DFT results

compound & symmetry & functional & remark & hole effective mass m$_h$* harmonically averaged over directions [m_e] \\
\hline
ordered CdSiP$_{1.5}$As$_{0.5}$ & C2, no. 5 & LDA & - & 0.222 \\
ordered LiNaSe$_{0.5}$Te$_{0.5}$ & P4mm, no. 99 & PBEsol & doubtful & 0.552 \\